DFT results

Compound	Space group	System	Theory	Result
TaNbO5	Pmn21	+3% biaxial strain in the (001) plane	PBEsol	energy relative to the unstrained cell 19.62 meV/atom; mean in-plane stress, positive in tension 7.256 GPa
WMo	Cmmm	-2% biaxial strain in the (001) plane	LDA	energy relative to the unstrained cell 19.97 meV/atom; mean in-plane stress, positive in tension -11.27 GPa
zinc-blende ZnS	F$\bar{4}$3m	(001) biaxial strain, ε = +3%	BLYP	energy relative to the unstrained cell 9.120 meV/atom; mean in-plane stress, positive in tension 2.354 GPa
LiSbS$_{2}$	R$\bar{3}$m	uniaxial strain ∥ [11$\bar{2}$0]: +1%	PET-OMat-S+D3(BJ) (machine-learned potential)	energy relative to the unstrained cell 0.455 meV/atom; uniaxial stress, positive in tension 0.764 GPa
W4MoN5	P-6m2	-1% uniaxial strain along [0001]	MACE-MPA-0 (machine-learned potential)	energy relative to the unstrained cell 2.609 meV/atom; uniaxial stress, positive in tension -8.464 GPa
hafnium titanium selenide HfTi$_{2}$Se$_{6}$	-	two-dimensional crystal, uniaxial strain ε$_{yy}$ = -1.2%, y in-plane and ⊥ shortest lattice vector	PBE	energy relative to the unstrained cell 0.963 meV/atom; uniaxial stress, positive in tension -0.734 N/m
Ca-Zn compound CaZn$_{2}$	P6/mmm	(0001) biaxial strain, ε = -1%	MACE-MPA-0 (machine-learned potential)	energy relative to the unstrained cell 1.191 meV/atom; mean in-plane stress, positive in tension -0.866 GPa
Ti-Mo-Cu compound Ti$_{2}$Mo$_{9}$Cu	C2/m	under +3.38% shear between [100] and [001]	SevenNet-0 (machine-learned potential)	energy relative to the unstrained cell 1.949 meV/atom; shear stress 1.176 GPa
MgHgZnS3	P3m1	-0.8% biaxial strain in the (0001) plane	MACE-MPA-0 (machine-learned potential)	energy relative to the unstrained cell 0.919 meV/atom; mean in-plane stress, positive in tension -0.788 GPa
Li$_{12}$Au$_{4}$SO$_{11}$	Amm2	uniaxial strain ∥ [010]: +0.75%	PET-MAD-S 1.6 (machine-learned potential)	energy relative to the unstrained cell 0.218 meV/atom; uniaxial stress, positive in tension 0.800 GPa
Ga$_{4}$Te$_{2}$SeS	P3m1	uniaxial strain ∥ [11$\bar{2}$0]: -0.8%	PBE+D3(BJ)	energy relative to the unstrained cell 0.438 meV/atom; uniaxial stress, positive in tension -0.599 GPa
Fe-Co-Mn compound Fe$_{3}$Co$_{2}$Mn	P4/mmm	(001) biaxial strain, ε = -1%	PET-OMat-S (machine-learned potential)	energy relative to the unstrained cell 1.816 meV/atom; mean in-plane stress, positive in tension -2.591 GPa